Relaxed structures from a DFT study of interstitial H in amorphous In-Sn oxide (In:Sn = 1:1)

They can include metastable forms and reference structures, such as a clean host or a free molecule. Learned potentials proposed many of the starting structures, and made any amorphous part.

A periodic cell (HIn28O98Sn28, charge +1), relaxed in r2SCAN:
155
Lattice="12.6706 0 0 0 12.6706 0 0 0 12.6706" pbc="T T T"
In 12.54 6.64 0.12
Sn 12.337 1.363 0.173
O 4.048 3.718 0.245
O 1.612 1.8 0.311
In 1.902 3.878 0.303
O 8.674 3.983 0.297
In 0.646 10.334 0.348
O 8.995 11.527 0.297
O 6.822 1.016 0.407
O 11.178 10.054 0.356
Sn 2.995 7.646 0.516
O 2.288 11.554 0.653
O 12.576 4.583 0.763
O 1.099 8.236 0.829
O 6.3 9.481 0.762
In 8.66 1.822 0.885
O 4.858 11.83 0.926
In 7.012 11.571 1.05
In 4.839 1.582 1.119
Sn 6.541 7.492 1.111
O 6.386 5.391 1.401
In 9.902 8.073 1.377
O 11.99 12.609 1.564
O 3.569 9.288 1.698
Sn 10.432 11.37 1.827
Sn 4.571 4.712 1.932
O 11.61 7.306 1.944
O 3.407 6.375 2.01
O 8.275 6.945 1.986
O 12.088 2.451 2.135
Sn 8.24 4.75 2.185
Sn 3.378 11.526 2.34
O 9.563 0.518 2.445
O 2.447 3.936 2.547
O 0.462 10.231 2.461
O 3.464 0.846 2.595
O 5.369 2.997 2.59
O 9.559 9.764 2.603
O 8.152 2.764 2.659
Sn 12.285 4.335 2.822
O 10.324 4.752 3.031
O 5.817 7.723 3.03
In 0.479 8.19 3.032
O 7.052 12.511 2.995
O 0.631 6.016 3.226
O 4.994 10.638 3.341
Sn 11.458 1.056 3.439
Sn 4.201 8.758 3.569
In 2.222 2.137 3.795
Sn 2.498 5.745 3.861
O 11.131 11.665 3.865
O 0.694 0.622 4.043
O 4.44 5.214 3.993
O 2.48 7.832 3.986
Sn 8.372 1.284 4.088
O 7.75 5.258 4.067
O 2.519 10.962 4.154
Sn 0.466 11.237 4.191
In 7.47 7.406 4.29
Sn 6.577 11.199 4.441
O 0.52 3.474 4.483
In 5.502 3.51 4.642
In 9.876 9.498 4.645
O 7.68 9.578 4.616
O 10.199 1.833 4.737
O 9.528 7.42 4.693
O 12.25 9.236 4.713
In 9.776 5.372 4.972
O 3.703 2.529 5.255
O 7.303 2.553 5.259
O 7.965 12.406 5.437
O 4.684 9.172 5.498
O 1.792 5.79 5.762
O 5.429 11.829 5.982
In 3.412 10.774 6.246
O 0.325 11.455 6.218
O 6.851 7.298 6.3
O 11.194 4.886 6.428
In 0.522 4.205 6.552
O 5.696 4.289 6.596
O 1.859 9.175 6.566
O 10.397 9.695 6.598
O 8.618 4.861 6.733
Sn 12.481 9.528 6.712
O 2.984 0.037 6.821
In 4.109 1.708 7.125
Sn 7.356 3.235 7.218
Sn 2.032 7.262 7.219
Sn 5.479 8.532 7.233
O 4.066 7.03 7.29
Sn 6.949 12.325 7.256
O 6.266 1.567 7.523
O 1.229 2.442 7.495
In 1.109 0.305 7.586
O 12.632 7.674 7.67
O 6.875 10.093 7.687
Sn 7.663 6.297 7.826
In 4.231 5 7.928
O 9.233 2.681 8.029
O 8.816 12.188 8.032
O 2.05 5.44 8.211
O 4.142 9.859 8.17
Sn 10.271 4.511 8.25
In 9.687 10.326 8.391
O 3.964 3.06 8.646
O 11.874 10.054 8.616
O 12.182 4.063 8.678
O 9.47 6.48 8.7
O 11.931 0.524 8.787
O 7.065 4.627 8.813
O 6.448 7.556 8.8
O 1.528 11.214 8.871
In 9.886 0.956 9.054
O 6.107 12.27 9.122
O 2.033 8.061 9.281
Sn 0.793 2.743 9.546
O 1.793 1.047 9.745
Sn 12.521 8.306 9.664
Sn 6.546 10.416 9.697
Sn 2.809 9.894 9.751
O 8.422 9.815 9.964
Sn 12.49 11.565 9.957
O 4.268 5.527 10.059
In 2.077 5.925 10.244
O 9.7 4.316 10.253
O 10.469 11.532 10.327
O 10.678 8.58 10.444
O 0.083 6.605 10.639
In 5.591 7.017 10.627
O 5.359 9.132 10.586
O 8.531 1.034 10.683
In 4.228 3.317 10.733
O 2.092 3.815 10.725
O 6.263 2.857 10.808
In 9.384 6.968 10.848
O 3.677 11.353 10.819
In 6.313 0.767 10.932
In 7.706 4.234 10.919
O 0.599 9.817 10.886
O 12.293 2.704 11.193
H 8.949 0.385 11.272
O 7.427 6.279 11.315
O 6.447 11.36 11.544
In 2.472 0.289 11.621
Sn 9.698 10.121 11.578
O 4.308 1.325 11.698
O 3.119 9.028 11.718
O 0.271 12.364 11.732
In 10.778 4.002 12.049
O 2.098 6.016 12.345
O 10.525 6.104 12.347
Sn 4.708 10.25 12.271
O 8.787 8.505 12.367
O 10.431 1.918 12.584
O 4.941 7.18 12.618

A periodic cell (HIn28O98Sn28, charge +1), relaxed in HSE06:
155
Lattice="12.6706 0 0 0 12.6706 0 0 0 12.6706" pbc="T T T"
In 12.54 6.632 0.108
Sn 12.333 1.37 0.163
O 4.032 3.717 0.245
O 1.598 1.81 0.296
In 1.894 3.882 0.294
O 8.656 3.999 0.308
O 8.995 11.486 0.31
O 6.838 1.016 0.407
O 11.198 10.087 0.358
In 0.657 10.326 0.357
Sn 2.995 7.649 0.536
O 2.284 11.552 0.66
O 12.591 4.591 0.771
O 1.101 8.229 0.828
O 6.304 9.472 0.777
In 8.661 1.85 0.898
O 4.865 11.802 0.928
In 7.019 11.575 1.045
In 4.839 1.571 1.109
Sn 6.452 7.502 1.225
In 9.867 8.1 1.417
O 6.344 5.406 1.469
O 11.972 12.629 1.551
O 3.568 9.272 1.736
Sn 10.435 11.382 1.822
Sn 4.531 4.689 1.944
O 11.594 7.329 1.894
O 3.405 6.368 2.02
O 8.236 6.968 1.96
O 12.079 2.456 2.134
Sn 8.222 4.764 2.183
Sn 3.384 11.516 2.333
O 9.555 0.521 2.435
O 2.431 3.931 2.538
O 0.471 10.227 2.467
O 3.458 0.833 2.567
O 5.343 2.98 2.581
O 9.599 9.781 2.632
O 8.152 2.779 2.663
Sn 12.28 4.336 2.811
O 10.334 4.768 3.037
In 0.454 8.191 3.021
O 7.064 12.491 2.99
O 5.783 7.746 3.123
O 0.612 6.022 3.227
Sn 11.457 1.054 3.42
O 4.983 10.643 3.369
Sn 4.157 8.789 3.622
In 2.21 2.126 3.765
O 11.152 11.682 3.848
Sn 2.471 5.75 3.866
O 0.69 0.624 4.018
O 4.386 5.163 3.997
O 2.457 7.823 3.988
Sn 8.37 1.288 4.079
O 7.786 5.303 4.054
O 2.523 10.964 4.147
Sn 0.474 11.242 4.185
In 7.467 7.423 4.341
Sn 6.578 11.206 4.441
O 0.522 3.485 4.464
In 5.433 3.453 4.637
O 7.69 9.598 4.617
O 10.195 1.81 4.716
O 9.527 7.44 4.691
O 12.256 9.248 4.714
In 9.88 9.506 4.671
In 9.777 5.396 4.965
O 3.676 2.453 5.243
O 7.274 2.561 5.22
O 7.942 12.432 5.431
O 4.659 9.174 5.537
O 1.774 5.783 5.775
O 5.445 11.804 5.994
O 0.36 11.456 6.21
O 6.855 7.308 6.335
In 3.413 10.781 6.28
O 11.172 4.867 6.42
In 0.495 4.189 6.526
O 5.638 4.235 6.582
O 1.866 9.168 6.571
O 10.422 9.709 6.612
O 8.595 4.875 6.715
Sn 12.503 9.537 6.707
O 3.003 0.033 6.881
In 4.117 1.716 7.137
Sn 7.339 3.237 7.165
Sn 2.035 7.261 7.228
O 4.064 7.026 7.289
Sn 5.464 8.529 7.265
Sn 6.951 12.315 7.258
O 6.271 1.556 7.49
O 1.203 2.451 7.502
In 1.117 0.316 7.606
O 12.65 7.693 7.675
O 6.841 10.082 7.714
Sn 7.655 6.282 7.847
O 9.222 2.668 7.939
In 4.237 5.007 7.952
O 8.824 12.161 8.005
Sn 10.253 4.48 8.229
O 2.075 5.468 8.236
O 4.124 9.849 8.194
In 9.741 10.335 8.417
O 11.916 10.068 8.61
O 3.968 3.063 8.655
O 12.164 4.057 8.664
O 9.456 6.416 8.721
O 11.91 0.496 8.766
O 7.049 4.59 8.766
O 6.424 7.522 8.806
O 1.539 11.242 8.901
In 9.876 0.968 8.976
O 6.153 12.274 9.135
O 2.04 8.088 9.286
Sn 0.793 2.774 9.548
Sn 12.547 8.324 9.66
Sn 6.578 10.423 9.711
O 1.764 1.072 9.758
Sn 2.802 9.908 9.767
O 8.448 9.838 9.967
Sn 12.5 11.578 9.962
O 4.292 5.535 10.075
O 9.685 4.17 10.204
In 2.106 5.947 10.258
O 10.492 11.512 10.329
O 10.69 8.587 10.393
O 8.55 1.033 10.62
O 0.13 6.647 10.649
O 5.41 9.134 10.602
In 4.229 3.318 10.74
O 2.094 3.832 10.718
In 5.62 7.018 10.661
O 6.258 2.855 10.829
In 9.399 6.991 10.847
O 3.672 11.346 10.838
In 6.332 0.773 10.938
In 7.714 4.212 10.869
O 0.612 9.831 10.891
H 8.994 0.427 11.226
O 12.298 2.711 11.194
O 7.465 6.243 11.223
In 2.467 0.294 11.621
Sn 9.735 10.12 11.579
O 6.449 11.368 11.55
O 4.31 1.32 11.703
O 3.159 9.022 11.735
O 0.275 12.381 11.727
In 10.765 3.979 12.006
O 10.564 6.049 12.254
O 8.86 8.503 12.35
Sn 4.734 10.246 12.259
O 2.118 6.024 12.351
O 10.427 1.928 12.59
O 4.948 7.185 12.639

A periodic cell (HIn28O98Sn28, charge -1), relaxed in r2SCAN:
155
Lattice="12.6706 0 0 0 12.6706 0 0 0 12.6706" pbc="T T T"
O 3.98 3.926 0.122
In 12.584 6.641 0.128
Sn 12.365 1.344 0.192
O 1.603 1.822 0.237
O 8.664 4 0.21
O 9.114 11.513 0.229
In 1.911 3.886 0.318
In 0.673 10.331 0.31
O 11.241 10.025 0.374
O 6.871 0.803 0.497
Sn 3.017 7.612 0.48
In 8.72 1.688 0.63
O 10.659 2.273 0.579
O 6.276 9.29 0.554
O 2.335 11.524 0.629
O 12.575 4.551 0.755
O 1.135 8.255 0.807
Sn 6.606 7.323 0.9
In 7.123 11.294 0.921
O 4.913 11.69 1.003
In 9.954 7.992 1.311
O 6.384 5.298 1.366
O 11.922 12.646 1.619
O 3.584 9.252 1.702
In 5.27 1.188 1.776
Sn 4.542 4.671 1.88
O 8.323 6.844 1.868
Sn 10.407 11.315 1.852
O 3.426 6.373 1.998
O 11.674 7.305 1.96
Sn 8.246 4.682 2.127
O 12.559 2.386 2.359
O 0.551 10.265 2.448
Sn 3.34 11.394 2.358
O 9.411 0.391 2.452
O 8.15 2.713 2.469
O 2.499 3.922 2.538
O 9.676 9.636 2.612
H 7.558 10.92 2.599
O 3.412 0.726 2.674
O 5.36 3.038 2.654
Sn 12.359 4.307 2.867
O 5.919 7.694 2.896
O 10.398 4.689 3.037
In 0.539 8.209 3.019
O 0.694 6.007 3.167
O 6.54 0.463 3.376
Sn 11.439 1.041 3.409
O 4.949 10.602 3.425
Sn 4.302 8.656 3.524
In 2.159 2.121 3.791
Sn 2.527 5.737 3.872
O 11.112 11.641 3.865
Sn 8.307 1.379 4.034
O 7.801 5.244 4.013
O 4.473 5.254 3.985
O 2.523 7.831 3.956
O 0.639 0.604 4.197
In 7.504 7.403 4.225
O 2.48 10.955 4.197
Sn 0.443 11.224 4.204
Sn 6.643 11.289 4.3
O 10.176 1.93 4.608
O 0.667 3.595 4.595
In 5.518 3.562 4.688
O 9.541 7.382 4.703
O 12.275 9.226 4.704
In 9.851 9.475 4.672
O 7.673 9.58 4.669
In 9.801 5.324 4.958
O 3.701 2.559 5.246
O 7.395 2.698 5.274
O 8.071 12.39 5.377
O 4.662 9.047 5.481
O 1.812 5.876 5.757
O 5.522 11.753 5.962
In 3.495 10.767 6.162
O 0.234 11.444 6.216
O 6.864 7.279 6.253
O 11.227 4.89 6.453
O 1.871 9.192 6.546
In 0.588 4.263 6.65
O 10.411 9.682 6.615
O 5.718 4.295 6.65
O 8.653 4.862 6.735
Sn 12.492 9.508 6.715
O 3.005 0.033 6.757
In 4.144 1.691 7.091
Sn 2.087 7.302 7.217
Sn 5.53 8.543 7.208
Sn 7.035 12.313 7.214
Sn 7.399 3.24 7.268
In 1.082 0.287 7.425
O 6.294 1.552 7.427
O 4.108 7.026 7.365
O 1.21 2.396 7.543
O 12.659 7.68 7.68
O 6.935 10.096 7.688
Sn 7.704 6.323 7.784
In 4.216 4.966 7.945
O 4.169 9.875 8.092
O 8.883 12.341 8.086
O 9.236 2.725 8.174
O 2.025 5.425 8.162
Sn 10.291 4.543 8.275
In 9.795 10.496 8.378
O 3.945 3.013 8.641
O 11.936 10.114 8.614
O 12.19 4.07 8.731
O 9.496 6.547 8.663
O 1.587 11.207 8.747
O 11.93 0.643 8.779
O 7.11 4.689 8.832
O 6.506 7.572 8.783
O 6.263 12.311 9.137
O 2.068 8.065 9.261
In 9.836 1.008 9.434
Sn 0.628 2.565 9.556
Sn 12.577 8.365 9.658
Sn 2.85 9.907 9.685
Sn 6.621 10.431 9.689
O 1.629 0.867 9.882
O 8.521 9.902 9.937
Sn 12.653 11.72 9.932
O 4.195 5.502 10.032
In 1.994 5.814 10.214
O 9.738 4.543 10.31
O 10.587 11.599 10.301
In 5.536 7.006 10.545
O 10.746 8.588 10.452
O 5.338 9.146 10.472
O 0.074 6.639 10.619
O 1.935 3.716 10.695
O 6.233 2.919 10.755
In 4.185 3.251 10.76
In 9.407 6.971 10.827
O 0.697 9.887 10.833
O 3.688 11.345 10.793
In 7.722 4.228 10.925
In 6.407 0.831 11.008
O 8.581 1.427 11.031
O 11.967 2.462 11.096
O 7.381 6.355 11.411
Sn 9.829 10.146 11.535
O 6.449 11.332 11.533
In 2.597 0.31 11.711
O 4.383 1.317 11.67
O 3.144 9 11.69
O 0.22 12.302 11.843
In 10.762 4.064 12.123
Sn 4.704 10.223 12.219
O 2.034 6.018 12.318
O 8.854 8.551 12.323
O 10.542 6.19 12.402
O 4.894 7.049 12.537

A periodic cell (HIn28O98Sn28, charge -1), relaxed in HSE06:
155
Lattice="12.6706 0 0 0 12.6706 0 0 0 12.6706" pbc="T T T"
O 3.967 3.922 0.126
In 12.59 6.644 0.121
Sn 12.375 1.353 0.169
O 1.609 1.821 0.227
O 8.658 4.013 0.228
O 9.095 11.46 0.229
In 1.902 3.884 0.289
In 0.681 10.336 0.319
O 11.256 10.058 0.354
O 6.86 0.81 0.502
O 10.629 2.225 0.452
Sn 3.016 7.619 0.507
In 8.693 1.723 0.629
O 6.266 9.297 0.602
O 2.332 11.532 0.624
O 12.59 4.564 0.757
O 1.14 8.257 0.813
In 7.119 11.303 0.929
O 4.909 11.675 0.996
Sn 6.483 7.367 1.103
In 9.921 7.991 1.323
O 6.336 5.326 1.448
O 11.907 12.647 1.57
In 5.294 1.163 1.826
O 3.572 9.242 1.754
Sn 10.403 11.324 1.825
Sn 4.494 4.639 1.894
O 8.273 6.876 1.86
O 11.665 7.338 1.922
O 3.423 6.365 2.009
Sn 8.219 4.695 2.124
O 12.467 2.398 2.308
Sn 3.339 11.389 2.343
O 9.415 0.395 2.432
O 8.153 2.725 2.476
O 2.474 3.908 2.523
O 0.589 10.271 2.458
O 9.717 9.646 2.612
H 7.57 10.924 2.599
O 3.429 0.711 2.672
O 5.341 3.025 2.659
Sn 12.36 4.307 2.851
O 10.417 4.708 3.046
O 5.868 7.72 3.032
In 0.519 8.221 3.01
O 0.676 6.016 3.166
O 6.567 0.449 3.382
Sn 11.437 1.026 3.374
O 4.958 10.618 3.432
Sn 4.243 8.713 3.598
In 2.174 2.115 3.782
O 11.145 11.65 3.832
Sn 2.496 5.745 3.876
Sn 8.317 1.378 4.029
O 4.409 5.199 3.991
O 7.839 5.286 3.999
O 2.5 7.823 3.974
O 0.653 0.607 4.112
O 2.506 10.955 4.2
Sn 0.468 11.239 4.204
In 7.512 7.421 4.298
Sn 6.646 11.288 4.316
O 10.181 1.891 4.588
O 0.672 3.589 4.558
In 5.468 3.526 4.693
O 9.552 7.407 4.71
O 12.299 9.255 4.709
In 9.871 9.488 4.668
O 7.699 9.599 4.661
In 9.813 5.352 4.948
O 3.696 2.491 5.246
O 7.37 2.696 5.24
O 8.056 12.404 5.383
O 4.658 9.085 5.526
O 1.78 5.866 5.764
O 5.534 11.746 5.972
In 3.497 10.786 6.208
O 0.302 11.471 6.221
O 6.868 7.288 6.291
O 11.212 4.87 6.437
In 0.563 4.249 6.618
O 5.688 4.271 6.634
O 1.878 9.195 6.567
O 10.44 9.73 6.598
O 8.642 4.867 6.708
Sn 12.515 9.544 6.713
O 3.032 0.03 6.845
In 4.152 1.706 7.119
Sn 7.397 3.237 7.218
Sn 2.07 7.298 7.218
Sn 5.509 8.531 7.247
Sn 7.03 12.312 7.218
O 4.087 7.027 7.323
O 6.302 1.549 7.412
In 1.117 0.301 7.529
O 1.186 2.415 7.529
O 12.663 7.711 7.674
O 6.896 10.077 7.709
Sn 7.694 6.29 7.805
In 4.23 4.995 7.959
O 9.233 2.704 8.113
O 4.15 9.859 8.133
O 8.874 12.303 8.075
O 2.043 5.457 8.181
Sn 10.283 4.508 8.253
In 9.793 10.47 8.379
O 3.961 3.048 8.638
O 11.933 10.108 8.611
O 12.188 4.074 8.699
O 9.486 6.482 8.667
O 11.904 0.6 8.813
O 7.116 4.622 8.783
O 6.463 7.514 8.777
O 1.564 11.22 8.813
O 6.282 12.306 9.14
O 2.059 8.082 9.265
In 9.803 0.995 9.392
Sn 0.674 2.635 9.554
Sn 12.573 8.355 9.651
Sn 2.828 9.904 9.705
Sn 6.63 10.435 9.697
O 1.68 0.949 9.811
O 8.519 9.895 9.93
Sn 12.592 11.675 9.941
O 4.229 5.539 10.038
In 2.042 5.862 10.226
O 9.759 4.44 10.279
O 10.563 11.563 10.313
O 10.734 8.572 10.406
O 5.398 9.133 10.506
O 0.111 6.657 10.627
In 5.602 6.998 10.604
O 1.975 3.766 10.686
O 6.235 2.927 10.819
In 4.199 3.262 10.757
In 9.416 6.956 10.822
O 0.671 9.865 10.846
O 3.679 11.322 10.8
In 7.755 4.189 10.878
In 6.394 0.836 11.005
O 8.558 1.405 10.991
O 12.07 2.534 11.115
O 7.448 6.268 11.263
Sn 9.829 10.117 11.532
O 6.446 11.334 11.538
O 4.361 1.306 11.57
In 2.578 0.315 11.661
O 3.177 8.993 11.713
O 0.265 12.335 11.793
In 10.774 4.055 12.103
Sn 4.726 10.225 12.204
O 2.052 6.037 12.326
O 8.891 8.528 12.306
O 10.569 6.159 12.359
O 4.914 7.066 12.578

A periodic cell (HIn28O98Sn28, charge +1), relaxed in r2SCAN:
155
Lattice="12.6706 0 0 0 12.6706 0 0 0 12.6706" pbc="T T T"
In 12.59 6.645 0.126
O 1.5 1.812 0.185
O 8.732 4.005 0.225
O 4.003 3.728 0.296
O 11.16 10.012 0.323
In 0.645 10.285 0.313
O 8.97 11.484 0.325
O 10.687 2.241 0.448
In 1.89 3.884 0.366
O 6.761 1.014 0.452
Sn 3.054 7.616 0.481
In 8.664 1.796 0.622
O 2.273 11.536 0.632
O 12.559 4.556 0.772
O 1.168 8.235 0.821
O 6.307 9.523 0.783
O 4.825 11.836 0.917
Sn 6.732 7.543 0.975
In 4.795 1.596 1.118
In 6.988 11.596 1.068
O 6.541 5.397 1.308
In 9.982 8.034 1.302
O 11.958 12.621 1.489
H 11.304 2.514 1.648
O 3.629 9.271 1.639
Sn 10.431 11.342 1.805
Sn 4.758 4.8 1.851
O 3.358 6.251 1.932
O 11.693 7.327 1.942
O 8.368 6.941 2.006
Sn 8.361 4.713 2.148
Sn 3.357 11.541 2.328
O 9.565 0.482 2.426
O 12.036 2.474 2.393
O 0.48 10.252 2.436
O 8.199 2.716 2.507
O 3.385 0.874 2.579
O 5.338 3.022 2.57
O 2.038 3.91 2.603
O 9.617 9.705 2.579
Sn 12.459 4.376 2.935
O 5.872 7.666 2.925
O 10.441 4.749 3.032
In 0.54 8.225 3.027
O 7.011 12.521 3.03
O 5 10.671 3.332
O 0.648 6.109 3.362
Sn 4.319 8.766 3.506
Sn 11.368 0.976 3.564
Sn 2.551 5.78 3.845
In 2.15 2.121 3.874
O 4.46 5.182 3.909
O 2.591 7.855 3.915
O 11.133 11.61 3.852
Sn 8.304 1.278 3.994
O 7.824 5.216 4.018
O 0.634 0.6 4.069
O 2.521 10.991 4.148
In 7.505 7.361 4.229
Sn 0.476 11.209 4.196
Sn 6.571 11.194 4.49
In 5.466 3.479 4.636
In 9.863 9.475 4.62
O 7.669 9.562 4.554
O 0.486 3.448 4.653
O 9.537 7.409 4.746
O 12.282 9.229 4.708
O 10.085 1.794 4.782
In 9.838 5.364 4.955
O 7.268 2.532 5.207
O 3.676 2.521 5.269
O 4.733 9.188 5.474
O 7.967 12.392 5.462
O 1.903 5.796 5.756
O 5.421 11.851 6.019
In 3.426 10.761 6.247
O 0.301 11.436 6.215
O 6.861 7.298 6.251
O 11.236 4.927 6.449
O 1.861 9.172 6.549
In 0.575 4.252 6.635
O 5.711 4.297 6.57
O 10.383 9.784 6.557
O 8.637 4.841 6.68
Sn 12.462 9.517 6.711
O 2.958 0.023 6.813
In 4.092 1.683 7.142
Sn 7.398 3.234 7.181
Sn 2.059 7.269 7.21
Sn 5.51 8.53 7.219
O 4.087 7.031 7.292
Sn 6.97 12.387 7.278
O 6.254 1.61 7.509
O 1.182 2.401 7.512
In 1.073 0.273 7.571
O 12.625 7.665 7.649
O 6.904 10.133 7.692
Sn 7.68 6.288 7.77
In 4.247 4.993 7.913
O 9.248 2.722 8.136
Sn 10.299 4.534 8.238
O 2.034 5.415 8.172
O 4.161 9.832 8.181
O 8.793 12.353 8.188
In 9.628 10.458 8.325
O 3.909 3.063 8.632
O 9.486 6.512 8.619
O 11.783 9.994 8.618
O 12.21 4.105 8.716
O 11.893 0.442 8.759
O 7.098 4.614 8.775
O 6.454 7.525 8.767
O 1.503 11.14 8.82
O 6.12 12.329 9.145
O 2.017 8.003 9.258
In 9.87 1.04 9.417
Sn 0.713 2.654 9.525
Sn 12.459 8.25 9.653
Sn 2.779 9.838 9.738
Sn 6.535 10.458 9.703
O 1.783 1 9.75
O 8.428 9.854 9.932
Sn 12.459 11.488 9.889
O 4.215 5.506 10.052
In 2.02 5.87 10.21
O 9.775 4.525 10.282
O 10.464 11.563 10.391
O 10.653 8.534 10.525
O 0.036 6.551 10.628
In 5.606 6.963 10.6
O 5.464 9.101 10.629
In 4.13 3.297 10.727
O 1.946 3.767 10.75
O 6.151 2.925 10.846
In 7.769 4.099 10.841
In 9.378 6.887 10.81
O 0.607 9.739 10.841
O 3.682 11.296 10.787
O 11.923 2.373 10.936
In 6.429 0.847 10.955
O 8.57 1.569 10.991
O 7.434 6.202 11.268
O 6.449 11.404 11.544
In 2.517 0.237 11.588
Sn 9.636 10.105 11.571
O 4.282 1.333 11.707
O 3.17 8.968 11.664
O 0.32 12.213 11.669
In 10.804 4.101 12.075
O 2.09 6.011 12.308
Sn 4.725 10.234 12.265
O 10.534 6.201 12.42
O 8.68 8.463 12.386
Sn 12.325 1.186 12.612
O 5.019 7.14 12.632

A periodic cell (HIn28O98Sn28, charge +1), relaxed in HSE06:
155
Lattice="12.6706 0 0 0 12.6706 0 0 0 12.6706" pbc="T T T"
In 12.585 6.641 0.114
O 1.501 1.816 0.196
O 8.708 4.018 0.24
O 3.983 3.722 0.298
O 11.201 10.064 0.309
In 0.666 10.289 0.314
O 8.978 11.446 0.32
O 10.673 2.235 0.416
In 1.874 3.884 0.353
O 6.773 1 0.454
Sn 3.044 7.623 0.507
In 8.657 1.819 0.62
O 2.283 11.537 0.632
O 12.559 4.562 0.778
O 1.161 8.235 0.812
O 6.316 9.492 0.784
O 4.844 11.791 0.921
In 4.8 1.566 1.113
Sn 6.582 7.528 1.144
In 7.008 11.583 1.057
In 9.935 8.053 1.311
O 6.471 5.403 1.401
O 11.942 12.655 1.485
H 11.285 2.525 1.641
O 3.617 9.251 1.694
Sn 10.438 11.351 1.785
Sn 4.687 4.749 1.881
O 11.666 7.36 1.892
O 3.37 6.267 1.961
O 8.31 6.972 1.974
Sn 8.333 4.715 2.153
Sn 3.367 11.519 2.319
O 9.555 0.475 2.41
O 11.991 2.493 2.39
O 0.503 10.255 2.436
O 8.197 2.72 2.507
O 3.39 0.847 2.557
O 5.312 2.986 2.569
O 2.046 3.906 2.586
O 9.657 9.718 2.586
Sn 12.439 4.384 2.92
O 10.437 4.776 3.04
O 5.822 7.688 3.05
In 0.506 8.232 3.009
O 7.027 12.494 3.019
O 0.635 6.115 3.315
O 4.992 10.662 3.36
Sn 11.361 0.962 3.53
Sn 4.25 8.792 3.577
In 2.141 2.115 3.834
O 11.154 11.614 3.828
O 4.383 5.108 3.923
Sn 2.511 5.784 3.857
O 2.548 7.844 3.938
O 0.627 0.609 4.036
Sn 8.301 1.272 3.981
O 7.854 5.263 4.007
O 2.528 10.989 4.141
Sn 0.489 11.219 4.183
In 7.505 7.384 4.292
Sn 6.573 11.194 4.485
In 5.403 3.413 4.637
O 0.495 3.478 4.625
In 9.878 9.487 4.625
O 7.687 9.58 4.554
O 9.54 7.429 4.743
O 12.297 9.246 4.703
O 10.081 1.756 4.755
In 9.832 5.386 4.956
O 7.25 2.539 5.171
O 3.647 2.442 5.256
O 4.702 9.184 5.518
O 7.941 12.409 5.451
O 1.844 5.809 5.763
O 5.436 11.82 6.024
O 0.337 11.447 6.201
O 6.861 7.304 6.291
In 3.428 10.771 6.285
O 11.204 4.904 6.447
In 0.545 4.243 6.619
O 5.651 4.237 6.558
O 1.869 9.171 6.559
O 10.415 9.789 6.556
O 8.607 4.849 6.669
Sn 12.491 9.53 6.699
O 2.979 0.022 6.871
Sn 7.375 3.231 7.138
In 4.091 1.699 7.156
Sn 2.06 7.269 7.22
O 4.082 7.02 7.284
Sn 5.49 8.526 7.253
Sn 6.969 12.37 7.272
O 6.254 1.59 7.471
O 1.181 2.414 7.519
In 1.08 0.291 7.579
O 12.646 7.688 7.653
O 6.859 10.115 7.713
Sn 7.669 6.272 7.796
In 4.258 5 7.942
O 9.222 2.706 8.083
O 8.807 12.32 8.141
Sn 10.278 4.5 8.23
O 2.058 5.437 8.193
O 4.135 9.819 8.198
In 9.699 10.463 8.335
O 9.468 6.457 8.641
O 11.842 10.025 8.6
O 3.929 3.067 8.65
O 12.196 4.09 8.69
O 7.066 4.582 8.735
O 11.888 0.458 8.764
O 6.427 7.495 8.774
O 1.525 11.18 8.84
O 6.185 12.327 9.161
O 2.031 8.029 9.262
In 9.835 1.027 9.36
Sn 0.73 2.687 9.529
Sn 12.503 8.271 9.643
Sn 6.582 10.457 9.713
O 1.767 1.025 9.767
Sn 2.774 9.856 9.752
O 8.469 9.88 9.914
Sn 12.484 11.517 9.888
O 4.245 5.52 10.072
In 2.058 5.89 10.227
O 9.763 4.42 10.252
O 10.688 8.547 10.45
O 10.493 11.553 10.365
O 0.092 6.593 10.634
In 5.635 6.975 10.636
O 5.497 9.11 10.625
In 4.15 3.298 10.741
O 1.973 3.785 10.743
In 7.762 4.111 10.804
In 9.392 6.926 10.811
O 0.64 9.765 10.834
O 3.679 11.295 10.802
O 6.167 2.918 10.874
In 6.455 0.844 10.962
O 8.578 1.512 10.967
O 11.989 2.434 10.972
O 7.467 6.179 11.185
O 6.454 11.395 11.549
In 2.519 0.246 11.589
Sn 9.697 10.11 11.551
O 4.289 1.329 11.717
O 3.207 8.97 11.689
O 0.319 12.237 11.669
In 10.794 4.085 12.05
Sn 4.756 10.233 12.242
O 2.102 6.017 12.326
O 10.561 6.162 12.349
O 8.789 8.486 12.323
Sn 12.331 1.205 12.608
O 5.005 7.141 12.649
